compound & symmetry & case & theory & result \\
\hline
Fe3Co4NiB4 & Cmm2 & neutral Ni-on-Fe antisite (next to 4 B, 8 Co, 2 Fe and 1 Ni), 36-atom cell & HSEsol & density of states within about 0.4 eV of the Fermi level 0.235 states/eV per atom; spin polarisation near the Fermi level -13.52 %; net spin moment of the cell 39.51 μB; largest spin moment on one atom 2.983 μB \\
cubic AlF3 & - & Ge dopant on an Al site, 1 of 16 replaced & HSE06 & lattice constant a 3.626 Å; mean distance from the doped site to its 6 nearest neighbours 1.929 Å; change in volume per atom 2.091 % \\